ordered AlAs<sub>0.5</sub>Sb<sub>0.5</sub> [R3m, No. 160], -1% biaxial strain in the (11-20) plane by PBE0 => calculated band gap 1.71 eV